DFT results

We ran RPBE on a (110)-oriented SiCO₄ surface (space group C222₁, no. 20) (9.0 Å slab) (remark: doubtful: it includes the strain energy of another functional's geometry) and found that its surface energy is -0.1 J/m2.
We ran DFT-PBE on the (11-20) surface of MoN (space group P63/mmc) (5.6 Å film) (remark: doubtful: it includes the strain energy of another functional's geometry) and found that its surface energy is 2.4 J/m2.
We ran DFT-PBEsol on a (010)-oriented WHfO₄ surface (space group Pmmm, no. 47) (3.4 Å slab) and found that its surface energy is 1.3 J/m2.
We ran DFT-PBE on a (112̄0)-oriented Cu₃Ag₂Cl₄Br surface (space group R3m, no. 160) (3.9 Å slab) and found that its surface energy is 0.0 J/m2.
We ran WC on a (110)-oriented IrNbTa₂ surface (space group Fm3̄m, no. 225) (9.0 Å slab) (remark: doubtful: it includes the strain energy of another functional's geometry) and found that its surface energy is 2.7 J/m2.
When the (110) surface of Ni2GeSi (space group Pmm2) (9.1 Å film) is calculated with DFT-PBEsol (remark: doubtful: it includes the strain energy of another functional's geometry), the surface energy is 1.0 J/m2.
When a (100)-oriented MoWN₂ surface (space group Imm2, no. 44) (5.7 Å slab) is calculated with DFT-PBEsol, the surface energy is 2.1 J/m2.
We ran DFT (LDA) on a (110)-oriented FeMnB₈ surface (space group P2/m, no. 10) (10.0 Å slab) (remark: doubtful: it includes the strain energy of another functional's geometry) and found that its surface energy is 2.0 J/m2.